Computed values

- O dangling bond (back-bonded to two Al atoms) with added H near the amorphous Al2O3/monolayer WSe2 interface, 1.3 Å into the amorphous Al2O3 from interface 1: HSE06+D3(BJ) (remark: one site in one model; a lower structure may be missing; not checked against measurements) binding energy (positive if bound) relative to interstitial H 4.8 Å into the amorphous Al2O3 (Fermi level at the VBM of monolayer WSe2) 1.08 eV, binding energy (positive if bound) relative to interstitial H 4.8 Å into the amorphous Al2O3 (Fermi level at mid-gap of monolayer WSe2) 1.08 eV, binding energy (positive if bound) relative to interstitial H 4.8 Å into the amorphous Al2O3 (Fermi level at the CBM of monolayer WSe2) 0.69 eV
- diamond (Fd-3m) with Sn on 0.781% of the C sites (1.4×10²¹ cm⁻³), periodic array of neutral dopants, at the undoped r2SCAN lattice, no spin-orbit coupling: HSE06 on r2SCAN geometries (remark: this method missed its lab check) computed Δ(E_C − E_V) on doping for the host-like band edges -0.433 eV
- erbium-doped Hf0.5Zr0.5O2 in the polar Pca2_1 phase, Er on 6.25% of cation sites with compensating V_O on 1.56% of O sites, clamped to the polar phase's (111) plane at 0% biaxial strain, in its own lowest orientation, one quasi-random Hf15Zr15Er2O63 cell: HSE06 on r2SCAN+rVV10 geometries (remark: not checked against measurements; 4f levels left out) computed E_g (counting any defect levels) 4.89 eV
- Cl at a subsurface interstitial site of Si-terminated IrSi(011), axes b < a < c, 1.3 Cl atoms/nm², most stable site 2.15 to 4.3 Å deep: RPBE on rescaled rev-vdW-DF2 geometries (remark: the same calculation in rev-vdW-DF2 missed its lab check on pure metals; a whole plane shifted sideways, so it may depend on the slab's size; metastable, as a structure with a displaced host atom lies lower) E_abs of Cl (gas ref. HCl − 0.5 H2, exothermic negative) 5.13 eV, ΔE relative to on-surface Cl 6.21 eV
- amorphous form of HfOF2, reaction Hf(TMEDA)* + 4 F* → Hf vacancy + HfF4(TMEDA)(g) (TMEDA = tetramethylethylenediamine) at a top Hf atom (originally bonded to 6 F), 1.39 nm² cell: HSE06-D3(BJ)//r2SCAN+rVV10 (remark: not checked against measurements; one site of one small amorphous model) etch product desorption energy 2.63 eV
- hydroxylated monoclinic HfO2(001), with 7.6 bridging OH per nm², band of the O-H stretch of OH bonded to two Hf (the lower in wavenumber of 2 such; one mode per cell) at the reacting site after the step O-H* + O-MoO2Cl* → (O)2MoO2* + HCl (earlier: MoO2Cl2 binds at O-H and loses Cl as HCl), 1.1 nm² cell: rev-vdW-DF2 (remark: not checked against measurements; the product may have lower forms) IR band intensity per simulation cell (electric field along the surface normal) 7.6 km/mol
- Ir(MeCp)(cod) adsorbed on Ir(211) precovered with 5.5 H per nm², 1.82 nm² cell, cod: 1,5-cyclooctadiene: rev-vdW-DF2 (remark: this method missed its lab check on clean surfaces; an adsorbate's ring lies on the surface, and has nearly left its metal) E_ad (negative = bound) -3.09 eV
- zinc-blende InAs, Sn-on-As substitution (Sn_As), charge +1, 2 unpaired electrons, no free-carrier scattering, 1e20 defects/cm³: HSE06 (partly with r2SCAN force constants) + T-matrix and Boltzmann transport (remark: the same calculation in r2SCAN missed its lab check on dopants that give free carriers; the defect's scattering is probably a little low; leaves out scattering by the defect's spin or reorientation; rough, as its electronic state depends on the k-points) average phonon-defect scattering rate at 0.5 THz 0.24 ns⁻¹, average phonon-defect scattering rate at 1 THz 16 ns⁻¹, average phonon-defect scattering rate at 1.5 THz 91 ns⁻¹, average phonon-defect scattering rate at 2 THz 55 ns⁻¹
- aqueous-phase attack of the OH⁻ ion that cleaves the Si–N bond of Si(NH2)3-NH2 (a cluster representing silicon nitride), no further explicit waters, etchant at 1 mol/L, associative path: LC-ωPBE-D3(BJ)/SMD//B3LYP-D4 (remark: this method missed its lab check; the change with temperature is unreliable; with so few waters the barrier may be far off; ωB97M-V's Si-N barriers are far below those from measured etch rates) log10 k (Eyring, per bond, k in s⁻¹, 80 °C, 1 M etchant) -1.4
- MgZnSe2 (space group P-4m2), vanadium (V, which isn't a vacancy) on Zn's site, an ordered alloy, with the pure elements as reservoirs: HSE06 (remark: a hybrid suits this metal reservoir poorly; not checked against measurements) formation energy with the Fermi level at midgap -0.09 eV, thermodynamically stable charge state at E_F = E_VBM + E_g/2 1 e, formation energy at the VBM for charge state +1 -1.56 eV, formation energy at the VBM for charge state 0 -0.04 eV
- hydroxylated α-cristobalite SiO2(101) (single silanols, 4.9 OH/nm²), reaction Y-O-H* + Zr(NMe2)4 → Y-O-Zr(NMe2)3* + HNMe2 (next cycle's ligand exchange; following O-H* + YCp3 → O-Y(C5H5)2* + CpH and then O-Y(C5H5)2* + H2O → O-Y(C5H5)(OH)* + CpH and then O-Y(C5H5)(OH)* + H2O → O-Y(OH)2* + CpH; the grafted Y is bonded to three O and one OH of the surface), 1.63 nm² cell: HSE06-D3(BJ)//r2SCAN+rVV10 (remark: a surface group had already gained or lost an atom, unlike in the equation; the starting fragment isn't quite the equation's) computed pre-reaction bandgap of the thin slab with surface states included 6.60 eV, highest occupied level of the slab relative to the vacuum level before the reaction -7.75 eV, E_LUMO of the slab vs. vacuum (before the step) -1.15 eV, computed band gap of the thin slab at the transition state (surface states included) 4.60 eV, computed thin-slab band gap including surface states after the reaction and removal of any gaseous product 4.69 eV, highest occupied level of the slab relative to the vacuum level after the reaction and removal of any gaseous product -5.57 eV
- a shorted capacitor of polar (Pca21) Hf0.5Zr0.5O2 (111) between Pt(111) electrodes, 6 cation planes thick, ordered alloy, fcc Pt strained to fit the film, abrupt single-domain model, polarization counted from cubic fluorite, with Nb in place of all the outermost cations and 1/2 O added for each outermost cation at its top interface, polarized toward the top interface: r2SCAN+rVV10 (remark: not checked against measurements; an electrode reconstructed; rough, as the potential in the film isn't linear; the film became distorted at an interface; an electrode reconstructed in the reference capacitor) change in the top electron barrier on going from the stoichiometric to the off-stoichiometric interface -0.45 eV
- MoSi2(110) surface step Si3H8(a) → SiH3SiHSiH3(a) + H(a) (tetragonal phase, Mo/Si-terminated): rev-vdW-DF2 (remark: this method missed its lab check; it probably has a faster way to split) transition-state energy relative to the gas-phase reactant -2.98 eV
- amorphous In-Ga oxide (In:Ga = 1:2), Ga atom (bonded to 4 O; 3.68 Å from the defect) at an O vacancy (charge +2; the missing O was bonded to 1 In and 2 Ga; nearest metals Ga at 1.7 Å, Ga at 2.0 Å, In at 2.5 Å, Ga at 3.0 Å and Ga at 3.0 Å): r2SCAN (remark: such values missed their lab check; a learned potential made the glass) nuclear quadrupole coupling constant C_Q of ⁷¹Ga 16.3 MHz, quadrupolar asymmetry parameter η_Q 0.74
- rutile GeO2, Ta-on-Ge substitution (Ta_Ge), net spin 0 μB at charge +1 and 1 μB at charge 0: HISS (remark: this method missed its lab check) E(+/0) - E_VBM 4.22 eV, E_CBM - E(+/0) 0.82 eV
- beta-Si3N4 (space group P6_3/m, no. 176), C–Hf complex (C_Si–Hf_Si), net spin 1 μB at charge +1 and 0 μB at charge 0, in a metastable form at charge 0: r2SCAN (remark: this method missed its lab check) E(+/0) - E_VBM 0.49 eV, E_CBM - E(+/0) 4.50 eV
- amorphous indium gallium zinc oxide with an atomic ratio of In:Ga:Zn = 1:1:2, Zn atom (bonded to 4 O; 3.02 Å from the defect) at two interstitial H from a split H2 (charge 0; as one H on metal and a hydroxyl; the metals nearest to either H are Zn at 1.6 Å, Zn at 2.5 Å, In at 2.6 Å, In at 2.6 Å and In at 2.8 Å): HSE06 on r2SCAN geometries (remark: such values missed their lab check; a learned potential made the glass) nuclear quadrupole coupling constant C_Q of ⁶⁷Zn -26.3 MHz
- the aqueous cleavage of the Si-O bond of Si(OH)F2-OSiH3 (a cluster model of SiO2) by acid hydrolysis with H3O⁺, 4 further explicit waters, etchant at 1 mol/L, associative path: LC-ωPBE-D3(BJ)/SMD//B3LYP-D4 (remark: this method missed its lab check; probably too high, as the hydronium must stay beside the bond) largest free energy barrier at 25 °C measured from the reactants or any preceding minimum 63.9 kJ mol⁻¹, log10 k (Eyring, per bond, k in s⁻¹, 25 °C, 1 M etchant) 1.6
- Y-doped ferroelectric orthorhombic HfO2 (Pca2_1) with 12.5% of the cations substituted, the dopants clustered on neighboring sites and charge-compensating vacancies on 3.12% of the O sites, stress-free, Hf28Y4O62 cell, uniform polarization reversal with oxygen crossing the cation planes, through Pbcm: r2SCAN+rVV10 (remark: this method missed its lab check; real films switch at far lower fields) homogeneous-switching coercive field from the path's steepest slope, forward 21.9 MV/cm, E_c (intrinsic, max. path slope, backward) 33.9 MV/cm
- GaN(10-10), starting from the clean surface, with 3.0 N per nm² each exchanged for 3 F, reaction N(surface) + 3/2 F2(g) → 3 F(surface) + 1/2 N2(g), 0.99 nm² cell: r2SCAN+rVV10 (remark: not checked against measurements) mean energy change of the reaction on going from zero to this coverage -11.25 eV
- diamond cubic Si, Sn–Co complex (Sn_Si–Co_i), charge +1, spin 1, about C2v symmetry, nucleus: Sn with 4 Si at 2.52 to 2.57 Å and 1 Co at 2.85 Å, part of the defect, 2.85 Å from the atom with the most spin: DD-PBE0 on HSE06 geometries net spin within the atom's Voronoi cell -0.006 electrons
- Ru (space group P6_3/mmc, no. 194), tin atoms randomly occupying ruthenium lattice sites, 3.1 per 100 lattice sites: r2SCAN on PBEsol geometries g(E_F), electronic density of states per atom at the Fermi level 0.77 states/(eV atom)
- Ga3AlP4 (space group P-43m, no. 215), Er-on-Al substitution (Er_Al), an ordered alloy: r2SCAN with HSE06 band edges single stable charge state of the dopant 0.00 e
- bare, unpassivated (110) In0.5Ga0.5As, F atom (bonded to C; one of 6 alike) of intact adsorbed hexafluoroacetylacetone (enol), coverage 0.69 per nm²: HSE06 ΔSCF on r2SCAN+rVV10 geometries (remark: not checked against measurements; the alloy is an ordered stand-in) F 1s binding energy shift with respect to F bonded to C in Hhfac vapor, average of 6 like atoms -1.93 eV